| Formula | Case | Method | Remark | Result |
|---|---|---|---|---|
| N(CH3)2 adsorbed on Al/Ru-terminated RuAl(110) | - | r²SCAN+rVV10//rev-vdW-DF2 | the same calculation in rev-vdW-DF2 missed its lab check; the slab's lower magnetic state isn't used | formation energy (against CH4(g), NH3(g) and H2(g)) 1.42 eV |
| PFO on Pt(111) | - | optB88-vdW//rev-vdW-DF2 | the same calculation in rev-vdW-DF2 missed its lab check | formation energy (against H2O(g), PH3(g), HF(g) and H2(g)) -2.38 eV |
| interstitial H near the interface of orthorhombic HfO2(100) on amorphous SiO2 | 6.1 Å into the orthorhombic HfO2 from interface 2, bonded to 1 O at charge +1, bonded to 2 Hf at charge -1, Fermi level at the VBM of orthorhombic HfO2, against H2 molecules | HISS | one site in one model; not checked against measurements | formation energy (charge -1) 5.89 eV |
| substitutional N on the O site in amorphous Ga-Zn-O (Ga:Zn = 1:2) | mean over sites, Fermi level at the conduction band minimum, against ½N2 and ½O2 | HSE06 | a learned potential made the glass; not checked against measurements, and a related check on crystals missed | formation energy (charge +1) 5.98 eV; formation energy (charge -1) 3.46 eV |